Calculated properties

| crystal | space group | system | method | remark | result |
|---|---|---|---|---|---|
| Si(100)-2×1 with the dangling bond of every dimer atom saturated by one H | - | etch step (*Si)2(*SiH)SiBr + HBr(g) → (*Si)2SiBr2 + *SiH2 (HBr breaking the Si-Si dimer bond), 1.18 nm² surface cell | HSE06-D3(BJ)//r2SCAN+rVV10 | not checked against measurements | ΔE (separated reactants → product) -0.68 eV |
| oxidative addition reaction RhCl(CO) + CH4 → RhH(CH3)Cl(CO) in the gas phase | - | - | ωB97X-D3(BJ) | - | entropy of activation at 298 K and 1 bar (singlet pathway, from separated reactants) -129.0 J/(mol K); zero-point vibrational energy contribution to the enthalpy of activation from separated reactants along the singlet path -0.3 kJ/mol |
| bare Mo(110) | - | reaction [C5H7O2]* + Mo(C6H6)2 → [C5H7O2]Mo(C6H6)* + C6H6 at a full inhibitor layer of acetylacetone (enol) (bound by Hacac → C5H7O2* + ½ H2; 3.3 per nm²), 1.54 nm² cell | rev-vdW-DF2//r2SCAN+rVV10 | not checked against measurements; a structure isn't fully relaxed; from a constrained structure, not a true saddle; the true top may be higher | TS energy relative to separated reactants 1.19 eV |
| Ru(0001) with adsorbed RuI | - | - | RPBE//rev-vdW-DF2 | the same calculation in rev-vdW-DF2 missed its lab check; a pose with a barely broken bond is lower; some starts fell apart, so it may be short-lived | formation energy with Ru(s), HI(g) and H2(g) as reference states -0.23 eV |
| Pca2_1 HfO2(111) ferroelectric capacitor with Rh(111) electrodes under short-circuit boundary conditions | - | single-domain film of 6 cation layers, sharp interfaces, fcc Rh electrodes strained to the film lattice, P relative to cubic fluorite | RPBE on r2SCAN+rVV10 geometries | the same calculation in r2SCAN+rVV10 missed its lab check; includes any change in the interface's bonding | n-type Schottky barrier for P away from the electrode relative to P toward it -0.09 eV |
| alpha-quartz SiO2 | - | substitutional N on the O site adjacent to substitutional S on the O site, defect charge of +1 | r²SCAN | such values missed their lab check; the frozen core may make Si's shifts 10 to 20% too large | Si 2p binding energy shift from the defect-free crystal in the initial-state approximation, for one atom 1.9 Å from the defect centre (lower value of 2 site types at this distance) 1.10 eV; initial-state Si 2p core-level binding energy shift relative to the pristine crystal for an atom 1.9 Å from the defect center (higher value of 2 inequivalent site types at that distance) 1.20 eV; Si 2p binding energy shift relative to defect-free bulk in the initial-state approximation (single atom 2.8 Å from the defect centre) 1.42 eV; Si 2p binding energy shift relative to defect-free bulk in the initial-state approximation (single atom 3.4 Å from the defect centre) 1.56 eV |
| isolated Cs atom on a suspended pristine 1T-PtSe2 monolayer | - | - | r2SCAN+rVV10 | not checked against measurements; may not be converged | activation energy for penetration of the sheet from the site where it lands 6.38 eV |
| vacuum-separated ZrO2 (111) slab containing 5 cation planes and constructed from the non-centrosymmetric orthorhombic structure (space group Pca2_1) | - | polarization axis c, -1.5% applied biaxial strain, adsorbate-free | PBEsol on r2SCAN+rVV10 geometries | not checked against measurements; includes the effect of the field from its faces' net charge | slab excess energy over the equally strained bulk, divided by the combined area of both faces 1.252 J m⁻²; relative energy (unstrained monoclinic P21/c bulk taken as zero) 410.8 meV per cation |
| Al3Y | P63/mmc | Y vacancy | PBEsol + defect scattering theory | not checked against measurements | orientationally averaged specific residual resistivity (dilute limit) 32.6 μΩ cm per at.% |
| clean Mo(110) vs. amorphous HfO2 with 6.7 OH/nm² | - | initial uptake of MoO2Cl2 after the inhibitor butanal (100 Pa; a layer with a one-molecule gap in each cell wherever it stays), under 10 Pa of precursor | transition-state theory on rev-vdW-DF2//r2SCAN+rVV10 (no better than guessing on published processes) | this method missed its lab check on sticking probabilities; first steps on ideal surfaces, not a film's selectivity; one patch of a glass that a learned potential made; this approach missed its lab check on selectivity; uptake on HfO2 is rough; uptake on Mo(110) is rough | log10 of the uptake selectivity for Mo(110) over HfO2 (ratio of rates) at 250 °C 0.0; log10 of the uptake selectivity for Mo(110) over HfO2 (ratio of rates) at 400 °C 0.1 |
| bare AlN(10-10) | - | Cl atom (in ClH2Si; bonded to Si, and to Al of the surface) of reacted SiH2Cl2 (split into ClH2Si (on Al and N) and Cl (on Al)), coverage 1.08 per nm² | HSE06 ΔSCF on r2SCAN+rVV10 geometries | not checked against measurements; other products may be lower | Cl 2p3/2 XPS chemical shift referenced to the Cl atom bonded to Si in the free SiH2Cl2 molecule -1.47 eV |
| adlayer of Me-amd on Al-terminated RuAl(100) | - | 1.61 nm² cell, Me-amd: N,N'-dimethylacetamidinate | r2SCAN+rVV10//rev-vdW-DF2 | not checked against measurements | integral formation energy per adsorbate at 0.6 nm⁻² coverage, vs. CH4(g), NH3(g) and H2(g) 2.66 eV; integral formation energy per adsorbate at 1.2 nm⁻² coverage, vs. CH4(g), NH3(g) and H2(g) 2.62 eV; integral formation energy per adsorbate at 1.9 nm⁻² coverage, vs. CH4(g), NH3(g) and H2(g) 2.63 eV; integral formation energy per adsorbate at 2.5 nm⁻² coverage, vs. CH4(g), NH3(g) and H2(g) 2.61 eV; integral formation energy per adsorbate at 3.1 nm⁻² coverage, vs. CH4(g), NH3(g) and H2(g) 2.73 eV; integral formation energy per adsorbate at 3.7 nm⁻² coverage, vs. CH4(g), NH3(g) and H2(g) 2.96 eV |
| rs-Al0.67Sc0.33N with 4.17 cation% Ca and 4.17 cation% Si | - | fully relaxed Al28Sc16Si2Ca2N48 supercell, one special quasi-random structure | PBEsol | the same calculation in HSE06 missed its lab check | calculated bandgap energy (counting any defect levels) 1.0 eV |
| a free-standing (-111) film of 6 cation layers cut from monoclinic (P21/c) ZrO2 | - | bare, doped with 2 Y for Zr and 1 O vacancy per 44 Å² cell, dopants in the outermost cation layer | r2SCAN+rVV10 | not checked against measurements | site-averaged yttrium effective coordination number 5.4; mean Y bond distance 2.256 Å; average net Bader charge per Y atom 2.24 e; closest Y···Y contact distance 3.51 Å; minimum Y–oxygen vacancy separation 2.15 Å; mean change of the bond vectors well away from the dopants 0.01 Å |
| gaseous pyrrole | - | C atom (bonded to H, N and C; one of 2 alike), isolated, in vacuum | r2SCAN on r2SCAN+rVV10 geometries | - | Bader atomic charge q(C) in the electronic ground state 0.35 e; final-state Bader charge of C, including the core-hole charge -0.74 e |
| HF2⁻-induced Si–O scission of Si(NH2)3-OSiH3 (SiON cluster model) in water | - | 3 additional explicit water molecules, 1 M etchant, associative mechanism | ωB97M-V/SMD//B3LYP-D4 | this method missed its lab check | Gibbs energy ΔG of the post-reactive complex relative to the reactants at infinite separation (25 °C) -5.9 kJ/mol |